Calculations on ullmannite-type PdSbS (space group P213) with r2SCAN yield a D_calc of 7.10 g/cm^3, an energy relative to competing phases of -46 meV per atom, a cohesive energy per atom of 3.65 eV/atom and a density of states at the Fermi energy of 0.35 per eV per atom.